With ωB97M-V//PBE0-D3(BJ), we obtain for the gas-phase reaction BiCl2(OH) → BiCl2 + OH (remark: not checked against measurements) a bond dissociation enthalpy (BDE) at 298 K of 300.1 kJ mol⁻¹, a Gibbs energy change on reaction at 298 K and 1 bar of 257 kJ mol⁻¹, a Gibbs energy change on reaction at 500 K and 1 bar of 227 kJ mol⁻¹ and a Gibbs energy change on reaction at 700 K and 1 bar of 198 kJ mol⁻¹.